Computed values

Er-doped tetragonal (P42/nmc) HfO2 with Er on 6.25% of cation sites and compensating vacancies on 1.56% of O sites, in-plane cell vectors of the polar phase's (111) plane scaled by -2% biaxial strain, own orientation of lowest energy, one special quasi-random Hf30Er2O63 cell
functional: r²SCAN+rVV10
remark: the tetragonal cell is distorted, and is tetragonal only on average
σin-plane, mean (+ tensile, − compressive): -1.1 GPa

tetragonal polymorph of ZrO2 (P42/nmc), coherent with the (101) plane of the polar phase at +2% biaxial strain, in its own most stable orientation
functional: r²SCAN+rVV10
σin-plane, mean (+ tensile, − compressive): 4.4 GPa

Ba-doped tetragonal (P42/nmc) Hf0.5Zr0.5O2 with Ba on 3.12% of cation sites and compensating vacancies on 1.56% of O sites, in-plane cell vectors of the polar phase's (111) plane scaled by -1% biaxial strain, own orientation of lowest energy, one special quasi-random Zr16Hf15BaO63 cell
functional: r²SCAN+rVV10
remark: the tetragonal cell is distorted, and is tetragonal only on average
σin-plane, mean (+ tensile, − compressive): -1.5 GPa